- Rb3Au3Zn4 (#164): r2SCAN enthalpy of formation -0.24 eV per atom
- ordered CaDyTiTa0.5Nb0.5O4N2 (#1): r2SCAN enthalpy of formation -2.81 eV per atom